Calculated properties

orthorhombic SrPdCu [No. 62]
functional: Meep, on r²SCAN
ER of the wire-grid polarizer (WGP) at 365 nm: 23.4 dB
wire-grid polarizer transmittance at 365 nm: 65 %

YCu2Si2 [I4/mmm]
functional: Meep, on r²SCAN
ER of the wire-grid polarizer (WGP) at 365 nm: 28.2 dB
wire-grid polarizer transmittance at 365 nm: 65 %

LiTi3O6 [C2/m]
functional: Meep, on r²SCAN
ER of the wire-grid polarizer (WGP) at 365 nm: 1.8 dB
wire-grid polarizer transmittance at 365 nm: 93 %

cubic PuIn₃ [No. 221]
functional: Meep, on r²SCAN
ER of the wire-grid polarizer (WGP) at 365 nm: 23.4 dB
wire-grid polarizer transmittance at 365 nm: 67 %

hexagonal ScPdSn [No. 190]
functional: Meep, on r²SCAN
ER of the wire-grid polarizer (WGP) at 365 nm: 31.7 dB
wire-grid polarizer transmittance at 365 nm: 66 %

orthorhombic Pd₂Te [No. 36]
functional: Meep, on r²SCAN
ER of the wire-grid polarizer (WGP) at 365 nm: 23.9 dB
wire-grid polarizer transmittance at 365 nm: 65 %

orthorhombic NaYIrO₄ [No. 38]
functional: Meep, on r²SCAN
ER of the wire-grid polarizer (WGP) at 365 nm: 4.4 dB
wire-grid polarizer transmittance at 365 nm: 86 %

monoclinic Ho₅SiS₅ [No. 8]
functional: Meep, on r²SCAN
ER of the wire-grid polarizer (WGP) at 365 nm: 9.1 dB
wire-grid polarizer transmittance at 365 nm: 78 %

Y2IrSn2 [C2/m]
functional: Meep, on r²SCAN
ER of the wire-grid polarizer (WGP) at 365 nm: 26.3 dB
wire-grid polarizer transmittance at 365 nm: 65 %

ScNi2In [Fm-3m]
functional: Meep, on r²SCAN
ER of the wire-grid polarizer (WGP) at 365 nm: 25.5 dB
wire-grid polarizer transmittance at 365 nm: 65 %

hexagonal YCuAl [No. 189]
functional: Meep, on r²SCAN
ER of the wire-grid polarizer (WGP) at 365 nm: 26.0 dB
wire-grid polarizer transmittance at 365 nm: 66 %

hexagonal HfTiAl [No. 194], gap: HSE06, wavelength: 365, period: 100, width: 30, height: 150
functional: Meep, on PBEsol
ER of the wire-grid polarizer (WGP) at 365 nm: 33.2 dB
wire-grid polarizer transmittance at 365 nm: 66 %

orthorhombic LiBaGe₂ [No. 62]
functional: Meep, on r²SCAN
ER of the wire-grid polarizer (WGP) at 365 nm: 27.2 dB
wire-grid polarizer transmittance at 365 nm: 65 %

orthorhombic ZrSb [No. 63]
functional: Meep, on r²SCAN
ER of the wire-grid polarizer (WGP) at 365 nm: 33.2 dB
wire-grid polarizer transmittance at 365 nm: 64 %

tetragonal Mg₂Ni₄C [No. 141]
functional: Meep, on r²SCAN
ER of the wire-grid polarizer (WGP) at 365 nm: 22.7 dB
wire-grid polarizer transmittance at 365 nm: 65 %

rhombohedral Pt₃Te₂ [No. 155]
functional: Meep, on r²SCAN+rVV10
ER of the wire-grid polarizer (WGP) at 365 nm: 22.6 dB
wire-grid polarizer transmittance at 365 nm: 65 %

tetragonal ScCuIn₂ [No. 139]
functional: Meep, on r²SCAN+rVV10
ER of the wire-grid polarizer (WGP) at 365 nm: 29.1 dB
wire-grid polarizer transmittance at 365 nm: 66 %

tetragonal BaRh₂B₂ [No. 139]
functional: Meep, on r²SCAN
ER of the wire-grid polarizer (WGP) at 365 nm: 21.2 dB
wire-grid polarizer transmittance at 365 nm: 66 %

MgWIr2 [P4/mmm], gap: HSE06, wavelength: 365, period: 100, width: 30, height: 150
functional: an index that was given by hand
remark: with an index that was given by hand
ER of the wire-grid polarizer (WGP) at 365 nm: 29.1 dB
wire-grid polarizer transmittance at 365 nm: 66 %
Re(ñ) of the film at 365 nm: 2.43
film extinction coefficient at 365 nm: 2.67

Dy2Y2Ir3 [R-3m]
functional: Meep, on r²SCAN
ER of the wire-grid polarizer (WGP) at 365 nm: 23.7 dB
wire-grid polarizer transmittance at 365 nm: 66 %

cubic Ga₃S₄ [No. 227]
functional: Meep, on r²SCAN
ER of the wire-grid polarizer (WGP) at 365 nm: 8.5 dB
wire-grid polarizer transmittance at 365 nm: 83 %

orthorhombic CuS
functional: Meep, on r²SCAN
ER of the wire-grid polarizer (WGP) at 365 nm: 6.9 dB
wire-grid polarizer transmittance at 365 nm: 75 %

tetragonal TbScGe [No. 139]
functional: Meep, on r²SCAN
ER of the wire-grid polarizer (WGP) at 365 nm: 21.6 dB
wire-grid polarizer transmittance at 365 nm: 65 %

CaAu4Cd2 [I4/mmm]
functional: Meep, on r²SCAN
ER of the wire-grid polarizer (WGP) at 365 nm: 17.0 dB
wire-grid polarizer transmittance at 365 nm: 61 %